NH2NH on Cp-precovered Mo(110) (2.3 Cp/nm²) (periodic surface cell of 1.75 square nanometres) was studied in rev-vdW-DF2, where its minimum bond length from adsorbed-species nitrogen to surface molybdenum equals 2.15 Å, its length of the N–H bond in the adsorbed state equals 1.03 Å and its N–N bond distance in the adsorbate equals 1.46 Å.
Within transition-state theory on rev-vdW-DF2//r2SCAN+rVV10 (no better than guessing on published processes), the initial uptake of MoCl5 with no inhibitor on clean Mo(110) compared with amorphous HfO2 with an OH density of 6.7 nm⁻² (P_prec = 10 Pa) (remark: this method missed its lab check on sticking probabilities; first steps on ideal surfaces, not a film's selectivity; one patch of a glass that a learned potential made; this approach missed its lab check on selectivity; uptake on HfO2 may be too high; uptake on Mo(110) may be too high) is found to have a log10 of the uptake rate ratio of Mo(110) to HfO2 at 250 °C of 0.0, a log10 of the uptake rate ratio of Mo(110) to HfO2 at 400 °C of 0.0 and a log10 of the uptake rate ratio of Mo(110) to HfO2 at 550 °C of 0.0.
Within ωB97M-V/SMD//B3LYP-D4 with 12 explicit outer waters and a learned potential's vibrations, the aqueous conversion of [Cd(HPO4)(H2O)5] (octahedral, singlet, ligand bound by 1 phosphoryl O, protonated at phosphoryl O) to [Cd(HPO4)(H2O)4] (square pyramidal, singlet, ligand bound by 1 phosphoryl O, protonated at phosphoryl O) (balanced by liquid water; ligand, in any protonation state: phosphate) (remark: not checked against measurements; unsure by about 10 kJ/mol) is found to have a standard Gibbs free energy change at 25 °C of 19.0 kJ mol⁻¹.
Within r²SCAN, 4.5×10²⁰ cm⁻³ Al-doped SiC (polytype 3C, F-43m, C-site dopant fraction 0.926%) (without spin-orbit coupling, periodic arrangement of neutral dopant atoms, undoped bulk r2SCAN cell dimensions) (remark: not checked against measurements) is found to have an Al share of the CB edge of 1.0 % and a difference in conduction band edge energy between spin channels (minority minus majority) of 0.007 eV.
the formation of the CF3SO3⁺/H⁻ ion pair (cation rearranged) in electron collisions with free CF3SO3H molecules (parent molecule: trifluoromethanesulfonic acid) was studied in B2GP-PLYP-D3(BJ)//ωB97X-D3(BJ) (remark: not checked against measurements), where its thermochemical reaction threshold ΔE(0 K) equals 12.53 eV.
C_{N} in aluminum nitride (AlN) (charge +1, spin 1, about C1 symmetry, nucleus: N with 4 Al at 1.85 to 1.92 Å, 3.14 Å from the atom with the most spin, mean of 2 alike) was studied in r2SCAN on HSE06 geometries, where its ¹⁴N nuclear quadrupole coupling constant equals 0.38 MHz and its Voronoi spin population of the atom equals 0.056 electrons.
Within r2SCAN+rVV10, the reaction O-AlMe(OiPr)* + O3 → O-Al(OiPr)(CH2-OOOH)* (oxidant's insertion; following O-H* + AlMe2(OiPr) → O-AlMe(OiPr)* + CH4; the grafted Al is bonded to one O and one OH of the surface) on α-cristobalite SiO2(101) with 4.9 single silanols per nm² (1.63 nm² cell) (remark: not checked against measurements) is found to have an energy of adsorption before reaction, with negative values for bound states of -0.43 eV, an E(product) − E(separated reactants) of -1.84 eV and a ΔE_rxn from the separated reactants to the product, at the most favourable site found of -2.35 eV.
the reaction TiCl* + H* → Ti* + HCl* on Si-terminated C54-TiSi2(111) was studied in r2SCAN+rVV10//rev-vdW-DF2 (remark: the same calculation in rev-vdW-DF2 missed its lab check), where its activation barrier with respect to the separately adsorbed reactants equals 2.28 eV.
phosphorus on the Co sublattice at the Σ11 (113)[1-10] symmetric tilt grain boundary in fluorite CoSi2 (solute coverage 1.07 atoms/nm²) was studied in GGA-PBEsol (remark: not checked against measurements), where its segregation energy from the same sort of site in bulk CoSi2 (negative if bound) at the most stable site equals -0.28 eV.
Within harmonic transition-state theory on r2SCAN+rVV10//rev-vdW-DF2, the reaction Rh(acac)(CO)2* + O* → Rh(CO)2* + CH3C(O)2CHC(CH3)O* on Rh(211) (acac: acetylacetonate) (remark: the same calculation in rev-vdW-DF2 missed its lab check on barriers; the slab's lower magnetic state isn't used) is found to have a base-10 logarithm of the per-site forward rate constant in s⁻¹ at 200 °C and unit coverages of -9.6, a base-10 logarithm of the per-site forward rate constant in s⁻¹ at 300 °C and unit coverages of -5.9, a base-10 logarithm of the per-site forward rate constant in s⁻¹ at 400 °C and unit coverages of -3.4 and a log10(k_rev/s⁻¹) at 300 °C, per site at unit coverages of -1.2.
(N2)_i in amorphous In–Ga–Zn–O (In:Ga:Zn = 3:1:1) (site-averaged next to voids, Fermi level at E_c, reference state: gaseous N2) was studied in DD-PBE0 (remark: a learned potential made the glass; not checked against measurements; without dispersion), where its E_f (q = 0) equals 1.19 eV.
Within ωB97M-V//ωB97X-D3(BJ), the unimolecular decomposition of the free GaH(NH3) cation to H + Ga(NH3)⁺ (remark: not checked against measurements) is found to have an energy of dissociation at 0 K of 0.75 eV.